formula & case & functional & remark & thermodynamic energy threshold E$_{thr}$ at 0 K [eV] \\
\hline
reaction CuBr$_2$(g) + e⁻ → CuBr⁻(g) + Br(g) & - & ωB97M-V//ωB97X-D3(BJ) & not checked against measurements; the double hybrid and the other functionals disagree & 0.66 \\
RuO$_2$ + Br⁻ channel of DEA to gaseous RuO$_2$Br & - & ωB97M-V//ωB97X-D3(BJ) & not checked against measurements & -0.78 \\
gas-phase dissociative electron attachment e⁻ + c-C3F6O → C2F3O⁻ (SMILES F[C]1OC1(F)F) + CF3 & parent molecule: hexafluoropropylene oxide & PBE0-D3(BJ)//ωB97X-D3(BJ) & not checked against measurements & 1.86 \\
process InHI(g) + e⁻ → InH(g) + I⁺(g) + 2e⁻ & - & CCSD(T)//ωB97X-D3(BJ) & not checked against measurements & 11.76 \\
reaction SnHI(g) + e⁻ → SnH⁺(g) + I⁻(g) + e⁻ & - & r2SCAN-D4//ωB97X-D3(BJ) & not checked against measurements & 7.20 \\
gas-phase dissociative ionization e⁻ + NiCl2(SMe2) → NiCl(SMe2) + Cl⁺ + 2 e⁻ & - & r2SCAN-D4//ωB97X-D3(BJ) & not checked against measurements; the double hybrid and the other functionals disagree & 16.47 \\
gas-phase dissociative electron attachment e⁻ + tBuCOOH → tBu⁻ + HOCO & parent molecule: pivalic acid & PBE0-D3(BJ)//ωB97X-D3(BJ) & not checked against measurements & 3.88 \\
the gas-phase dissociative electron attachment e⁻ + Sn(NHMe)4 → Sn(NHMe)3 + NHMe⁻ & - & ωB97M-V//ωB97X-D3(BJ) & not checked against measurements & 2.35 \\
LuBr + Br⁻ channel of DEA to gaseous LuBr$_2$ & - & CCSD(T)//ωB97X-D3(BJ) & not checked against measurements & 0.46 \\
Cl⁻ formation from gas-phase TaCl by electron attachment with loss of atomic Ta & - & PBE0-D3(BJ)//ωB97X-D3(BJ) & not checked against measurements; a ground state's spin is unsure; an atom's spin-orbit lowering may be too small & 0.81 \\
reaction PtOF$_2$(g) + e⁻ → PtOF⁺(g) + F⁻(g) + e⁻ & - & PBE0-D3(BJ)//ωB97X-D3(BJ) & not checked against measurements & 10.31 \\
the gas-phase dissociative electron attachment e⁻ + SiH2(NCMe) → SiH(NCMe) + H⁻ & NCMe: acetonitrile & r2SCAN-D4//ωB97X-D3(BJ) & not checked against measurements & 2.23 \\
gas-phase dissociative electron attachment e⁻ + AsH2(SMe) → AsH(SMe)⁻ + H & - & CCSD(T)//ωB97X-D3(BJ) & not checked against measurements & 1.46 \\
gas-phase dissociative ionization e⁻ + PhCF3 → Ph⁺ + CF3 + 2 e⁻ & parent molecule: trifluoromethylbenzene & B2GP-PLYP-D3(BJ)//ωB97X-D3(BJ) & this method's mean absolute error is over its lab check's limit & 12.84 \\
gas-phase ion-pair formation e⁻ + Se(NMe2)(OH) → Se(NMe2)⁺ + OH⁻ + e⁻ & - & r2SCAN-D4//ωB97X-D3(BJ) & not checked against measurements & 8.62 \\
reaction NHF(g) + e⁻ → NF⁺(g) + H⁻(g) + e⁻ & - & CCSD(T)//ωB97X-D3(BJ) & not checked against measurements & 14.63 \\
the gas-phase dissociative electron attachment e⁻ + SnCp(OH) → Sn(OH) + Cp⁻ & - & r2SCAN-D4//ωB97X-D3(BJ) & not checked against measurements & 0.92 \\
the gas-phase dissociative electron attachment e⁻ + PhNHMe → C7H8N (SMILES C[N]c1ccccc1) + H⁻ & parent molecule: N-methylaniline & PBE0-D3(BJ)//ωB97X-D3(BJ) & not checked against measurements & 3.07 \\
gas-phase dissociative ionization e⁻ + BMe(OH2) → BMe⁺ + H2O + 2 e⁻ & - & B2GP-PLYP-D3(BJ)//ωB97X-D3(BJ) & not checked against measurements & 8.80 \\
HfH$_2$F + F⁻ channel of DEA to gaseous HfH$_2$F$_2$ & - & ωB97M-V//ωB97X-D3(BJ) & not checked against measurements; a structure keeps a stray imaginary mode & 3.92 \\
the gas-phase dissociative electron attachment e⁻ + SiMe(OEt)3 → Si(OEt)3 + CH3⁻ & - & r2SCAN-D4//ωB97X-D3(BJ) & not checked against measurements & 3.92 \\
gas-phase dissociative electron attachment e⁻ + InBr3(SMe2) → InBr2(SMe2) + Br⁻ & - & B2GP-PLYP-D3(BJ)//ωB97X-D3(BJ) & not checked against measurements & 0.20 \\
gas-phase dissociative ionization e⁻ + GaMePh → GaMe + Ph⁺ + 2 e⁻ & - & ωB97M-V//ωB97X-D3(BJ) & not checked against measurements & 9.90 \\
reaction SiO(OH)$_2$(g) + e⁻ → Si(OH)$_2$⁺(g) + O⁻(g) + e⁻ & - & ωB97M-V//ωB97X-D3(BJ) & not checked against measurements & 13.27 \\
gas-phase dissociative ionization e⁻ + BMe2I → BMeI⁺ + CH3 + 2 e⁻ & - & B2GP-PLYP-D3(BJ)//ωB97X-D3(BJ) & not checked against measurements & 10.80 \\
gas-phase dissociative ionization e⁻ + PO(OMe) → PO + OCH3⁺ (rearranged) + 2 e⁻ & - & CCSD(T)//ωB97X-D3(BJ) & not checked against measurements & 11.47 \\
reaction IrH(CO)$_2$(g) + e⁻ → Ir(CO)$_2$⁻(g) + H(g) & - & ωB97M-V//ωB97X-D3(BJ) & not checked against measurements & 1.04 \\
reaction CH$_2$Cl(g) + e⁻ → CH$_2$⁻(g) + Cl(g) & - & r2SCAN-D4//ωB97X-D3(BJ) & not checked against measurements & 3.51 \\
dissociative electron capture by gaseous GeH$_2$(NH$_2$)$_2$ to form the GeH$_2$(NH$_2$)⁻ anion and neutral NH$_2$ & - & CCSD(T)//ωB97X-D3(BJ) & not checked against measurements & 2.24 \\
gas-phase dissociative ionization e⁻ + GaMe3(NH3) → GaMe2(NH3) + CH3⁺ + 2 e⁻ & - & B2GP-PLYP-D3(BJ)//ωB97X-D3(BJ) & not checked against measurements & 13.08 \\
e + Hf(SH)$_2$ → SH + Hf(SH)+ + 2e (dissociative ionization, gas phase) & - & B2GP-PLYP-D3(BJ)//ωB97X-D3(BJ) & not checked against measurements & 10.82 \\
gas-phase electron–IrBr(CO)$_2$ collision process yielding the Ir(CO)$_2$⁺ fragment ion, a neutral Br atom and 2 free electrons & - & ωB97M-V//ωB97X-D3(BJ) & not checked against measurements; a ground state's spin is unsure & 11.65 \\